First-principles data

Calculations on an O atom (neighbours Zn at 1.91 Å (which has 3 O), In at 2.07 Å (5 O), In at 2.15 Å (3 O); 2.88 Å from the defect) at an O vacancy holding one H (charge 0; as H on metal; the missing O was bonded to 2 In, 1 Ga and 1 Zn; nearest metals Zn at 2.0 Å, Ga at 2.2 Å, In at 2.6 Å, In at 2.9 Å and Ga at 3.2 Å) in a-InGaZnO₄ (low density, 4.75 g/cc) with LAK on r²SCAN geometries (remark: not checked against measurements; a learned potential made the glass; this form is never the stable one in HSE06) yield a ¹⁷O a_iso of -134 MHz, a ¹⁷O hyperfine principal value (smallest in magnitude) of -125 MHz, an oxygen-17 principal hyperfine parameter A of intermediate magnitude of -126 MHz and a principal ¹⁷O hyperfine coupling constant of largest magnitude of -151 MHz.